With DD-PBE0 on HSE06 geometries, we obtain for the complex formed by a B-for-Si substitution and a N-on-O antisite (B<sub>Si</sub>–N<sub>O</sub>) in Si<sub>2</sub>N<sub>2</sub>O (disilicon dinitride oxide) in Cmc2<sub>1</sub> (charge -1, spin 1/2, about C1 symmetry, nucleus: N with 1 B at 1.51 Å and 1 Si at 1.69 Å, part of the defect and with the most spin) an a<sub>iso</sub>(¹⁴N) of 29.9 MHz, a ¹⁴N anisotropic hyperfine constant b (A∥ = a + 2b) of 39.2 MHz, a ¹⁴N NQCC of 5.39 MHz and a Voronoi spin population of the atom of 0.848 electrons.
Calculations on the complex formed by a Nb-for-Zr substitution and an O self-interstitial (Nb<sub>Zr</sub>–O<sub>i</sub>) in monoclinic zirconium dioxide (charge 0, spin 1/2, about C1 symmetry, nucleus: O with 3 Zr at 2.06 to 2.12 Å, 4.41 Å from the atom with the most spin) with PBEsol on HSE06 geometries (remark: this charge is never the stable one) yield an isotropic hyperfine interaction with the oxygen-17 nucleus of -5.30 MHz, an anisotropic ¹⁷O hyperfine coupling constant b (A∥ = a + 2b) of -4.37 MHz, a C<sub>Q</sub>(¹⁷O) of -0.61 MHz and a Voronoi spin population of the atom of 0.027 electrons.
Calculations on Ge replacing Hf near the interface of an amorphous HfO<sub>2</sub> layer on amorphous SiO<sub>2</sub> (layer: amorphous HfO<sub>2</sub>, distance from interface 2: 0.1 Å, bonded atoms: 7 O) with DFT-HSE06 (remark: one site in one model; a metastable level; the glass itself may hold the carrier; not converged with the cell's size; this method missed its lab check; includes rebonding) yield a vertical CTL (+1 → 0) referenced to the VBM of a-HfO<sub>2</sub> of 2.94 eV, an ionic relaxation energy in charge state 0 after a vertical transition from charge state +1 of 2.93 eV and a total mass-weighted displacement, +1/0 of 11.3 amu^½ Å.
With DD-PBE0 on HSE06 geometries, we obtain for the complex formed by a Zr-for-Al substitution and a Zr-for-Al substitution (Zr<sub>Al</sub>–Zr<sub>Al</sub>) in alpha-aluminum oxide (charge +1, spin 1/2, about D3 symmetry, nucleus: Zr with 6 O at 2.02 to 2.16 Å, part of the defect and with the most spin, mean of 2 alike) a Voronoi spin population of the atom of 0.351 electrons.
Calculations on a C atom (in C5H12CuSi; bonded to H, C, Si and Cu) of the adsorbed product of the step O-H* + Cu(hfac)(vtms) → O-Cu(vtms)* + Hhfac (vtms = vinyltrimethylsilane) on hydroxylated monoclinic HfO<sub>2</sub>(-111) surface (2.3 terminal OH/nm², 2.3 bridging OH/nm²) (surface concentration Γ = 0.76 nm⁻²) with PBEsol ΔSCF on r2SCAN+rVV10 geometries (remark: not checked against measurements; the product may have lower forms; less sure, as electrons probably drifted into a level that the hole pulls down) yield a core-level C 1s binding-energy shift (relative to C bonded to H, C, Si and Cu in gaseous Cu(hfac)(vtms)) of -0.84 eV.
With rev-vdW-DF2, we obtain for the reaction CH3OH* → CH3* + OH* on Ir(111) precovered with 1.9 (Cp) per nm² (1.61 nm² cell) (remark: not checked against measurements; the layer has a lower arrangement that the search missed) an energy change of the surface reaction, each species adsorbed on its own of -0.21 eV.
With DFT-HSE06, we obtain for a C dangling bond (backed by three C) with added H near the interface of SiO2 on diamond(111) (0.9 Å into the diamond from interface 2) (remark: one site in one model; shallow levels aren't counted; a lower structure may be missing) a stable charge across the gap of diamond of 0.00 e.
With transition-state theory with Eckart tunneling on PBE0-D3(BJ)//ωB97X-D3(BJ), we obtain for the bimolecular gas-phase insertion step SiF<sub>2</sub> + HfF<sub>4</sub> → Hf(SiF<sub>3</sub>)F<sub>3</sub> (remark: the same calculation in ωB97M-V missed its lab check on rates; a lower saddle may exist; part of the path wasn't followed, so the barrier may be higher; a far lower saddle may exist; overstated, as the saddle lies below the reactants; may be far slower at low pressure; another path may be far faster) a log₁₀ of the rate coefficient in cm³ molecule⁻¹ s⁻¹ at 100 °C in the high-pressure limit of -12.8, a log₁₀ of the rate coefficient in cm³ molecule⁻¹ s⁻¹ at 200 °C in the high-pressure limit of -12.9, a log₁₀ of the rate coefficient in cm³ molecule⁻¹ s⁻¹ at 300 °C in the high-pressure limit of -13.0 and a log₁₀ of the rate coefficient in cm³ molecule⁻¹ s⁻¹ at 400 °C in the high-pressure limit of -13.0.
With r2SCAN on r2SCAN+rVV10 geometries, we obtain for a Cl atom (in Cl3Zr; bonded to Zr) of reacted ZrCl4 (split into Cl3Zr (on In and O) and Cl (on In)) on bare bixbyite In2O3(111) (coverage 0.56 per nm²) (remark: other products may be lower) a net Bader charge of the chlorine atom in the ground state of -0.59 e, a final-state partial charge on Cl from Bader analysis, including the charge of the core hole of 0.10 e and an increase in the adsorbate's Bader electron population with the core hole (an overestimate of the charge transfer) of 0.28.
With DFT-HSE06, we obtain for a K-for-Nb substitution (K<sub>Nb</sub>) in B-niobium(V) oxide in C2/c a d<sub>NN</sub>(K–O) at q = +4 of 2.41 Å, a K dopant offset from the lattice site at q = +4 of 0.66 Å, a d<sub>NN</sub>(K–O) at q = +3 of 2.42 Å, a K dopant offset from the lattice site at q = +3 of 0.62 Å, a d<sub>NN</sub>(K–O) at q = 0 of 2.41 Å and a K dopant offset from the lattice site at q = 0 of 0.68 Å.
With HISS, we obtain for an O vacancy with added N near the interface of amorphous SiO2 on amorphous InGaZnO4 (2.2 Å into the amorphous InGaZnO4 from interface 2) (remark: one site in one model; a metastable level in HSE06; the glass itself may hold the carrier; the defect moves or rebonds away from this site; includes a wider rearrangement of the stack; an unsure charge correction; the same calculation in HSE06 missed its lab check) a (+3/+2) charge transition level above the VBM of amorphous InGaZnO<sub>4</sub> of 2.86 eV.
With DFT-r2SCAN, we obtain for an O atom (bonded to 1 In and 2 Ga; 3.04 Å from the defect) at an O vacancy (charge +2; the missing O was bonded to 3 In and 1 Ga; nearest metals Ga at 2.0 Å, In at 2.3 Å, In at 2.7 Å, In at 2.8 Å and In at 3.1 Å) in amorphous oxide of In and Ga in the atomic ratio 3:1 (remark: such values missed their lab check; a learned potential made the glass) a ¹⁷O quadrupolar coupling constant C_Q of 5.55 MHz and an asymmetry η<sub>Q</sub> of the quadrupole coupling tensor of 0.19.
With ωB97M-V/C-PCM//B3LYP-D4 with no outer waters and a literature proton hydration energy, we obtain for the aqueous half-reaction [As(C6H4O2)(OH)4]⁻ + 2 e⁻ ⇌ [AsO2(C6H4O2)]³⁻ + 2 H2O (ligand, in any protonation state: catecholate) (remark: the same calculation in ωB97M-V/SMD missed its lab check) an E⁰ vs. standard hydrogen electrode of -1.15 V.
With r2SCAN ΔSCF on r2SCAN+rVV10 geometries, we obtain for an N atom (bonded to 2 H and C, and to Ga of the surface) of intact adsorbed aniline on clean In<sub>0.5</sub>Ga<sub>0.5</sub>As(110) surface (surface concentration Γ = 0.69 nm⁻²) (remark: not checked against measurements; the alloy is an ordered stand-in) a N 1s core-level shift with respect to N bound to 2 H and C in gaseous aniline of 0.01 eV, an initial-state part of the N 1s shift (relative to N bonded to 2 H and C in gaseous aniline) of 2.23 eV and a final-state (screening) part of the N 1s shift (relative to N bonded to 2 H and C in gaseous aniline) of -2.22 eV.
Calculations on an ordered monolayer of the phosphonic acid C18H39O3P (R-PO(OH)2 → RPO3* + H2, R = octadecyl) on pristine Ni(111) (surface density 3.85 molecules per nm², 1 in each cell) with rev-vdW-DF2 (remark: this kind of calculation missed its lab check; such changes were mostly too negative) yield a work function shift ΔΦ on coating of -0.72 eV.
Calculations on a metal with a share of the trapped electrons at an O vacancy (charge 0) in amorphous In-Ga-Zn oxide (In:Ga:Zn = 5:1:3) with DFT-r2SCAN (remark: such values missed their lab check; a learned potential made the glass) yield a site-averaged magnitude of the ⁷¹Ga NMR quadrupolar coupling C_Q (5 such Ga sites) of 17.4 MHz, a lowest absolute value of e²qQ/h (C_Q) for ⁷¹Ga among 5 such sites occupied by gallium of 12.3 MHz, a ⁷¹Ga QCC magnitude (C_Q), max. of 5 sites where the metal is Ga of 26.4 MHz and a ⁷¹Ga NMR C_Q magnitude spread (1σ, 5 sites where that atom is Ga) of 5.5 MHz.